crystal & method & log10 of the forward rate constant in s⁻¹ (200 °C) & log10 of the forward rate constant in s⁻¹ (300 °C) & log10 of the forward rate constant in s⁻¹ (400 °C) & log10 of the backward rate constant in s⁻¹ (300 °C, per site at unit coverages) \\
\hline
CCC(CH2)CO* → CH2CCC* + CO* on Ru(10-15) & harmonic transition-state theory on RPBE//rev-vdW-DF2 & 8.6 & 9.5 & 10.2 & 3.7 \\
the reaction MoF2* → MoF* + F* on Mo(111) & harmonic transition-state theory on RPBE//rev-vdW-DF2 & 10.7 & 11.1 & 11.4 & 10.7 \\